DFT results

| compound | symmetry | system | functional | result |
|---|---|---|---|---|
| Zr6CoSe2 | P31m | neutral Zr vacancy (11-fold site), 27-atom cell, from the pure elements | PET-OMat-S (machine-learned potential) | formation energy 1.8 eV |
| Ta3ReSe8 | Imm2 | As substituting for Se (site 3 of 4), 12.5% As | r²SCAN+rVV10 | density of states within about 0.4 eV of the Fermi level 0.362 states/eV per atom |